the gas-phase reaction HfEt(NMe2)3 → HfH(NMe2)3 + C2H4; PBE0-D3(BJ) (remark: not checked against measurements); activation enthalpy at 298 K (one step): 146.7 kJ/mol; activation entropy at 298 K and 1 bar (one step): -15 J/(mol K)
Si₂Cl₆ over Ru(0001) partly covered by a (2×2) O adlayer of one-quarter monolayer in hcp threefold hollows, coverage 0.99 per nm², reacted: split into Si2Cl4 (on O and Ru) and 2 × Cl (on Ru), 2 Si-Cl bonds opened; vdW-DF2 (remark: not checked against measurements; other products may be lower); reactive adsorption energy from the gas (negative if exothermic): -2.06 eV
low-cristobalite SiO₂ (101) facet terminated by single silanols at 4.9/nm², Si atom (in C7H9O2Si; bonded to 2 O and C, and to O of the surface) of the adsorbed product of the step O-SiPh(OMe)2* + H2O → O-SiPh(OH)(OMe)* + MeOH (earlier: SiPh(OMe)3 binds at O-H and loses OMe as MeOH), adsorbed at an areal density of 0.61/nm²; r2SCAN+rVV10 (remark: the product may have lower forms); bond length Si-O: 1.64 Å; bond length Si-C: 1.84 Å; bond length Si-O (to the surface): 1.62 Å; height above the adsorbate-free surface's top heavy atom: 1.1 Å
monoclinic ZrO₂ (space group P2₁/c, #14), Re_Zr, spin state with total moment 2 μB for defect charge -1 and 1 μB for defect charge -2, metastable form of the defect at charge -2; DD-r2SCAN (remark: one charge is never the lowest (negative U); a lower electronic state was found; the host also self-traps holes; such values missed their lab check); vertical emission energy if radiative (hole capture at charge -2): 4.10 eV
amorphous TiO₂ with 4.1 OH/nm², reaction O-H* + Ru(acac)3 → O-Ru(acac)2* + Hacac (Ru(acac)3 = tris(acetylacetonato)ruthenium), in-plane cell area 1.46 nm², pressure of the gas 10 Pa; transition-state theory on optB88-vdW//r2SCAN+rVV10 (remark: r2SCAN+rVV10 missed its lab check on sticking probabilities; a lower, reacted state exists; one patch of a glass that a learned potential made; the saddle covers only part of the step); Arrhenius activation energy of the reaction from the adsorbed state (250 °C): 1.20 eV; log10 of the rate constant of the reaction from the adsorbed state in s⁻¹ (250 °C): 0.7; log10 of the reverse rate constant in s⁻¹ (250 °C): 3.0; log10 of the reaction probability per collision (250 °C): -4.5
gaseous GeI2; PBE0-D3(BJ); dipole moment: 1.55 D; HOMO energy: -7.33 eV; calculated HOMO-LUMO gap: 4.00 eV; zero-point energy: 3.2 kJ/mol; standard entropy at 298 K: 332 J/(mol K); harmonic wavenumber of the strongest infrared band: 232 cm-1
Al1 Hf1 (space group Cmcm, #63), vacancy-mediated Hf self-diffusion jump, 3.28 Å hop along (0.5, 0.17, 0.5) in fractional coordinates; RPBE + a wind-force scattering model (remark: the same calculation in r2SCAN missed its lab check; its sign is often wrong in transition metals); electron-wind coefficient K, the wind's effective charge times the resistivity (negative if pushed along the electron flow) (current along the jump): 64 μΩ cm
N_O in a-Ga₂O₃, O site, pre-defect bonds to Ga of 1.83/1.90/1.93 Å, EF = EC, vs. ½N₂ and ½O₂; HISS (remark: a learned potential made the glass; not checked against measurements, and a related check on crystals missed; one site in one model); formation energy (charge +1): 6.87 eV; formation energy (charge -1): 2.95 eV
2-atom nickel nucleus on the surface of monolayer WSe₂, most favorable adsorption geometry found, cluster unreacted with the surface; PBEsol (remark: the same calculation in r2SCAN+rVV10 missed its lab check; an atom lies within the surface; the flat form isn't level); binding energy per atom against isolated adatoms (positive if bound): -0.03 eV; energy to detach one atom as an isolated adatom: -0.07 eV; energy per atom relative to the bulk metal: 2.10 eV; binding energy per atom against free atoms (positive if bound): 3.35 eV
product complex for the gas-phase ligand-exchange reaction NbCl₅ + AlH(CH₃)₂ → NbHCl₄ + Al(CH₃)₂Cl, in the singlet electronic state; ωB97X-D3(BJ); Nb-Cl distance (bond that the reaction breaks): 2.55 Å; Nb-Cl Mayer bond order (bond that the reaction breaks): 0.62; Al-H distance (bond that the reaction breaks): 2.95 Å; Al-H Mayer bond order (bond that the reaction breaks): 0.00; Nb-H distance (bond that the reaction forms): 1.72 Å; Nb-H Mayer bond order (bond that the reaction forms): 0.94
low-density amorphous InGaZnO₄ (4.75 g/cm³), O atom (of a hydroxyl; neighbours Zn at 2.11 Å (which has 4 O), In at 2.24 Å (5 O), Zn at 2.25 Å (4 O); H at 0.975 Å; 0.98 Å from the defect) at interstitial H (charge +1; as a hydroxyl; nearest metals Zn at 2.4 Å, Zn at 2.4 Å, Ga at 2.7 Å, In at 2.9 Å and Zn at 3.4 Å), 1 eV smearing, energy calibration from the experimental ZnO peak position; r2SCAN with a full core hole (remark: such values missed their lab check; a learned potential made the glass); onset of the O K-edge absorption (where the cross-section reaches 0.25 Mb): 533.25 eV; centroid of the O K-edge absorption (over 528 to 548 eV): 538.98 eV; peak energy of the O K-edge absorption (1st of 2 peaks): 536.0 eV; peak energy of the O K-edge absorption (2nd of 2 peaks): 538.7 eV
single Ir adatom at an A step (with a square microfacet) of Cu(111); r2SCAN+rVV10 (remark: this method missed its lab check on metal adatoms; one such structure, met by chance); adsorption energy from the free atom, once it has entered or rearranged the surface: -6.531 eV
wurtzite AlN alloyed with Ca and Ta at 25% and 12.5% of the cation sites, respectively, 0 GPa, Al₃₀Ca₁₂Ta₆N₄₈ quasirandom supercell, single configuration, one polar domain; r2SCAN+rVV10; clamped-ion piezoelectric constant e33: -0.45 C/m²; internal-strain part of the piezoelectric constant e33: 2.64 C/m²; clamped-ion elastic constant C33: 359 GPa
Ta–ligand bond scission (Ta((CH₃)₃CN)(NH₃)* → Ta(NH₃)* + (CH₃)₃CN*) on the N termination of ε-TaN(10-11); RPBE//rev-vdW-DF2 (remark: this method puts whole depositions too far uphill); reaction energy (each species adsorbed separately): 0.00 eV
β polymorph of Ga₂O₃ (C2/m) with 9.5×10²⁰ germanium atoms per cm³ in place of 2.5% of its gallium atoms, periodically repeated neutral dopants, site with 4 O neighbors and point symmetry m, r2SCAN lattice constants of the pristine host, no SOC; TASK on r2SCAN geometries (remark: the same calculation in HSE06 missed its lab check; another form is close in energy, and other methods may prefer it); rise of the absorption edge (undoped host with as many electrons in rigid bands): 0.982 eV; optical effective mass (undoped host with as many electrons in rigid bands): 0.438 m_e; unscreened plasma energy (undoped host with as many electrons in rigid bands): 1.73 eV
gas-phase reaction Ga(NEtMe)3 + H2S → Ga(NEtMe)2(SH) + HNEtMe; r2SCAN-D4//PBE0-D3(BJ) (remark: not checked against measurements); reaction enthalpy at 298 K: -63.7 kJ/mol
O at the Cu(111)/TiN(111) coincidence interface with N-terminated TiN, lowest-energy site, one solute atom per 0.66 nm², 4:3 surface unit cell match, twist angle 30°, TiN strain -2.4% and -2.4%; r2SCAN (remark: an idealized interface, with no sites tried inside the TiN); shortest O-Cu distance from the solute: 1.91 Å; Bader charge of the O solute: -1.04 e; Voronoi volume of the O solute: 10.4 Å³
Si (space group Fd-3m), ordered alloy with In on 1 of 16 Si sites, neutral Si15In cell of symmetry F-43m, in shear on (111) along [11-2], other stresses relaxed; r2SCAN; volume change (at 1.4% shear strain): 0.0 %; volume change (at 3.5% shear strain): 0.0 %; volume change (at 7% shear strain): -0.1 %; volume change (at 10.5% shear strain): -0.3 %; volume change (at 14% shear strain): -0.6 %; volume change (at 17.5% shear strain): -1.0 %
splitting of chemisorbed CH₃CCH into adsorbed CH₃CC and a hydrogen adatom on Si-terminated CoSi₂(111); harmonic transition-state theory on optB88-vdW//rev-vdW-DF2 (remark: the same calculation in rev-vdW-DF2 missed its lab check on barriers; a much lower path may exist); log10 of the forward rate constant in s⁻¹ (200 °C): -3.5; log10 of the forward rate constant in s⁻¹ (300 °C): -0.5; log10 of the forward rate constant in s⁻¹ (400 °C): 1.6; log10 of the backward rate constant in s⁻¹ (300 °C, per site at unit coverages): 5.3; log10 of the reaction probability per collision from the gas (300 °C): 0.0
amorphous Al2O3 with 7.2 OH per nm², reaction O-[C5H15N2Si]* + MoO2Cl2 → O-MoO2Cl* + [C5H15N2Si]Cl at a full inhibitor layer of tris(dimethylamino)(methyl)silane (bound by SiMe(NMe2)3 + H* → SiC5H15N2* + C2H7N; 1.8 per nm²), less one molecule per cell,, 1.11 nm² cell, gas at 10 Pa; transition-state theory on rev-vdW-DF2//r2SCAN+rVV10 (remark: not checked against measurements; an unconfirmed saddle; one patch of a glass that a learned potential made; the slab has a lower form; with estimated vibrations); log10 of the net rate per site in s⁻¹, ignoring competing reactions (250 °C): 0.6; log10 of the net rate per site in s⁻¹, ignoring competing reactions (400 °C): 0.3; log10 of the net rate per site in s⁻¹, ignoring competing reactions (550 °C): 0.1
Σ75 (7-51)[11-2] symmetric tilt grain boundary in diamond-cubic C; PBEsol (remark: from thin grains and few k-points, so it can be tenths of an eV off; the cell has a built-in field); highest occupied level relative to the bulk valence band maximum: -0.16 eV; lowest empty level relative to the bulk conduction band minimum: 0.13 eV
aqueous species YCl₂(H₂O)₆⁺, trigonal dodecahedral, S = 0; ωB97M-V/SMD//B3LYP-D4 with no outer waters; lowest Wiberg bond order from Y to Cl: 0.58; highest Wiberg bond order from Y to Cl: 0.59; lowest Wiberg bond order from Y to water: 0.29; highest Wiberg bond order from Y to water: 0.32
native copper oxide modeled as Cu₂O(100) with 5.6 bridging OH nm⁻², reaction [C6H6N]* + MoCl5 → Cl* + [C6H6N]MoCl4 at a full inhibitor layer of aniline (bound by aniline + OH* → C6H6N* + H2O; 4.2 per nm²), in-plane cell area 1.43 nm², pressure of the gas 10 Pa; transition-state theory on rev-vdW-DF2//r2SCAN+rVV10 (remark: not checked against measurements; a surface atom is drawn up, over an unknown barrier; from a constrained structure, not a true saddle; in the adsorbed product the ligand only bridges to the surface; its electronic state is in doubt; other bonds change too; with estimated vibrations); log10 of the reverse rate constant in s⁻¹ (400 °C): 6.4
reactant-side complex (gas-phase silylation, MoI₄ + SiH₄ → Mo(SiH₃)I₃ + HI), triplet spin state; r2SCAN-D4//ωB97X-D3(BJ) (remark: not checked against measurements); enthalpy at 298 K relative to the separated reactants: -0.7 kJ/mol